DFT results

Q: What does r2SCAN give for a Ga atom (neighbours O at 1.73, 1.79 and 1.81 Å; nearest metal Ga at 2.96 Å; 2.45 Å from the defect) at an O vacancy (charge +2; the missing O was bonded to 1 In and 1 Ga; nearest metals In at 2.4 Å, Ga at 2.5 Å, In at 3.0 Å, Ga at 3.3 Å and Zn at 3.3 Å) in underdense amorphous InGaZnO4 of density 4.75 g/cm³ (remark: not checked against measurements; a learned potential made the glass; includes a lasting rearrangement of the glass; without the cell's charged background, about 0.2 eV higher per unit of positive charge; with the core hole its sign may differ)?
A: The initial-state gallium 1s core-electron binding energy minus its mean value in the film without defects is 1.00 eV and the change in the atom's initial-state Ga 1s binding energy on introducing the defect is 1.20 eV.